Cl substituting for N (next to 2 Hf and 4 Ti) in Hf3TiC2N2 (P4mm) (1 in 8) was studied in r2SCAN meta-GGA, where its substitutional energy equals 2.58 eV.
An ultrathin sheet of WSSe (R3m, rhombohedral) (2 layers) was studied in DFT-LDA (remark: doubtful), where its electron affinity (EA) equals 3.62 eV.
In4Se3S (C2/m) was studied in PET-OMAD-S+D3(BJ) (machine-learned potential) (remark: without LO-TO splitting), where its highest optical phonon frequency at Γ equals 282 cm⁻¹.
LaBi₂ (Cmce, orthorhombic) was studied in DFT (PBEsol), where its average volume per atom equals 31.8 A^3/atom.